Calculated properties

TiTaVMoSi8 [Pmm2]
functional: WC
remark: doubtful: it includes the strain energy of another functional's geometry
ΔH_mix relative to TiTa₂MoSi₈ (Pmm2) and TiV₂MoSi₈ (Pmm2): 2.100 meV/atom